Simulation summary

formula	space group	case	functional	remark	result
o-HfO₂	Pca2₁	Y-on-Hf substitution, charge 0, spin 1/2, about C1 symmetry, nucleus: O with 2 Hf at 2.02 to 2.13 Å and 1 Y at 2.43 Å, 2.34 Å from the atom with the most spin	PBEsol on HSE06 geometries	a lower, rearranged state exists; the defect's images may have set the spin's place; the electron may be partly the host's own	isotropic hyperfine interaction with the oxygen-17 nucleus -23.7 MHz; electron–nuclear dipolar coupling constant T for ¹⁷O (A∥ = A_iso + 2T) -49.9 MHz; ¹⁷O NQCC -4.89 MHz; N↑ − N↓ in the atom's Voronoi cell 0.326 electrons
theta-Al₂O₃	C2/m	Si-on-Al substitution adjacent to a Hf-on-Al substitution, charge -1, spin 1/2, on the Al site with 4 O at a mean 1.77 Å and the Al site with 6 O at a mean 1.93 Å, about Cs symmetry, nucleus: O with 3 Al at 1.78 to 1.82 Å, 3.31 Å from the atom with the most spin	r2SCAN on HSE06 geometries	in a test radical the isotropic part was over 25% off the all-electron value	isotropic hyperfine interaction with the oxygen-17 nucleus -110 MHz; electron–nuclear dipolar coupling constant T for ¹⁷O (A∥ = A_iso + 2T) -11.1 MHz
monoclinic ZrO2	P21/c	C on O's site next to Si on Zr's site, charge +3, spin 1/2, on the O site with 3 Zr at a mean 2.09 Å, about C1 symmetry, nucleus: O with 1 C at 1.37 Å and 2 Zr at 2.14 to 2.21 Å, 1.37 Å from the atom with the most spin	hybrid DFT (HSE06)	-	isotropic hyperfine interaction with the oxygen-17 nucleus -11.9 MHz; electron–nuclear dipolar coupling constant T for ¹⁷O (A∥ = A_iso + 2T) -13.0 MHz; ¹⁷O NQCC -7.46 MHz; quadrupolar asymmetry parameter ηQ 0.75; N↑ − N↓ in the atom's Voronoi cell 0.078 electrons; l = 0 projected spin population in the atom's PAW sphere 0.001 electrons
ordered Hf₀.₅Zr₀.₅O₂	Pc	N-on-O substitution adjacent to an Al-on-Hf substitution, polar orthorhombic phase, Hf and Zr in alternate (001) planes, charge +3, spin 1/2, on the O site with 2 Hf and 1 Zr at a mean 2.11 Å, about C1 symmetry, nucleus: O with 1 N at 1.34 Å and 2 Zr at 2.22 to 2.32 Å, 1.34 Å from the atom with the most spin	r2SCAN on HSE06 geometries	in a test radical the isotropic part was over 25% off the all-electron value	isotropic hyperfine interaction with the oxygen-17 nucleus -20.2 MHz; electron–nuclear dipolar coupling constant T for ¹⁷O (A∥ = A_iso + 2T) -23.2 MHz